Calculated properties

With HSE06, we obtain for the (100) surface of LaSc2Ga4 (space group Immm) (4.1 Å film) a theoretical band gap of 0.0 eV.